First-principles data

r2SCAN meta-GGA gives WMo3 in Cmmm an elastic constant C11 of 509 GPa, an elastic constant C12 of 172 GPa, an elastic constant C13 of 172 GPa, an elastic constant C22 of 459 GPa, an elastic constant C23 of 223 GPa and an elastic constant C33 of 456 GPa.

r2SCAN meta-GGA predicts that Ti₈Ni₃Ru in P4/mmm, #123 has an elastic constant C11 of 278 GPa, an elastic constant C12 of 94.5 GPa, an elastic constant C13 of 114 GPa, an elastic constant C33 of 215 GPa, an elastic constant C44 of 76.2 GPa and an elastic constant C66 of 62.2 GPa.

r2SCAN+rVV10 gives TlCdAsTe₃ in P2₁/m, #11 an As 4s orbital occupancy per atom of 1.9, a centroid of the occupied As 4s PDOS (E_VBM = 0) of -10.34 eV, an As 4p orbital occupancy per atom of 3.0, a centroid of the occupied As 4p PDOS (E_VBM = 0) of -3.68 eV, a Te 5s orbital occupancy per atom of 1.8 and a centroid of the occupied Te 5s PDOS (E_VBM = 0) of -10.62 eV.

r2SCAN meta-GGA predicts that La₃Zn₂ in I4/mmm, #139 has a La 5d orbital occupancy per atom of 2.6, a DOS-weighted average of E − E_F over occupied La 5d states of -1.31 eV, a La 4f orbital occupancy per atom of 0.1, a DOS-weighted average of E − E_F over occupied La 4f states of -0.80 eV, a Zn 3d orbital occupancy per atom of 9.9 and a DOS-weighted average of E − E_F over occupied Zn 3d states of -7.16 eV.

r2SCAN+U gives RaMn2O(PO4)2 in C2 a volume of 14 A^3/atom.

r2SCAN meta-GGA predicts that TlSn₂SbO₈ in Cmmm, #65 has a Sn 5p orbital occupancy per atom of 0.9, a centroid of the occupied Sn 5p PDOS (E_VBM = 0) of -3.98 eV, a Sb 5s orbital occupancy per atom of 0.7, a centroid of the occupied Sb 5s PDOS (E_VBM = 0) of -8.32 eV, a Sb 5p orbital occupancy per atom of 1.1 and a centroid of the occupied Sb 5p PDOS (E_VBM = 0) of -4.82 eV.

HSE06 hybrid DFT gives OsOBr₂ in Immm, #71 a calculated min. direct gap of 1.76 eV.

r2SCAN meta-GGA predicts that Pt3CuSn in C2/c has an average Pt Bader charge of -0.50 e, an average Cu Bader charge of 0.37 e and an average Sn Bader charge of 1.14 e.

r2SCAN meta-GGA predicts that Hf₂MnPt in P4/mmm, #123 has a hyperbolic bandwidth of 0.00 eV and an interband ε_2 averaged over 800–2500 nm of 35.

r2SCAN+rVV10 predicts that C₆H₉N₃S₃ in P6₃/m, #176 has an electron density-of-states effective mass of 4.1 m_e, a N_C (300 K) of 2.1e+20 cm^-3, a CB1–CB2 separation of 0.00 eV, a hole mass of 3.6 m_e, an effective hole mass for density of states calculations of 7.5 m_e and a N_v at 300 K of 5.2e+20 cm^-3.

r2SCAN meta-GGA predicts that Mn₂Sb₃ in R3̄c, #167 has a shortest Mn–Sb distance of 2.67 Å.

r2SCAN+rVV10 gives AgMnIn₂Se₄ in Fmm2, #42 a bulk modulus K of 42 GPa.